According to SCAN+rVV10, CrFe2Ni5 [I4/mmm] has a density of states within about 0.2 eV of the Fermi level of 0.855 states/eV per atom, a spin polarisation near the Fermi level of -0.55 % and a largest spin moment on one atom of 2.864 μB.

At the r²SCAN+D4 level, C8H5ClP4 [P-1] shows a calculated band gap of 1.56 eV.

According to r²SCAN, TaZr2VSi4 [#47] (at p = 12 GPa) has a lattice constant a of 3.593 Å, a lattice constant b of 4.425 Å, a lattice constant c of 7.493 Å, a density of 7.342 g/cm³, a mean distance to the nearest neighbour of 2.553 Å and a mean distance from the Zr site to its 12 nearest neighbours of 2.837 Å.

At the r²SCAN level, W5Ta2Cu [#6] shows a density of 17.51 g/cm³, a mean distance to the nearest neighbour of 2.718 Å, a lattice constant a of 5.490 Å, a lattice constant b of 4.485 Å, a lattice constant c of 5.502 Å and a β of the conventional cell of 109.8 °.

According to CHGNet 0.3.0 (machine-learned potential), MoHfTi2C4 [#12] (+1.5% biaxial strain parallel to (001), zero out-of-plane strain) has an energy relative to the unstrained cell of 9.269 meV/atom and a mean in-plane stress, positive in tension of 8.582 GPa.

At the PBEsol level, ZnMg2BN3 [#194] shows a calculated smallest direct gap of 0.877 eV.

At the PET-OMat-S (machine-learned potential) level, Re4W2Nb [#107] shows a lowest optical phonon at the zone centre (negative if imaginary) of 65.30 cm⁻¹.

According to PBEsol+DMFT, Ru3Co2Rh3 [Pmm2] (+3% shear strain between [010] and [001]) has a largest lasting moment of a d shell in the paramagnet of 0.653 μB, a largest instantaneous moment of a d shell of 1.639 μB and a mass enhancement of the quasiparticles of 1.550.

At the rMS-RPBEl level, Cu3Ir2Ni [#47] shows a density of states within about 0.2 eV of the Fermi level of 0.915 states/eV per atom.

At the HSE06 level, NbBiO4 [#36] (uniaxial strain ∥ [100]: +1%) shows a longest distance from Bi to its first shell of neighbours of 2.786 Å and a mean transverse strain of -0.442 %.

According to rev-vdW-DF2, Ca2Au2AsSb [P3m1] has a density of states within about 0.2 eV of the Fermi level of 0.064 states/eV per atom.

According to HSE06, Ga5NPAs3 [#8] has a shortest distance from N to its first shell of neighbours of 1.972 Å and a longest distance from N to its first shell of neighbours of 2.162 Å.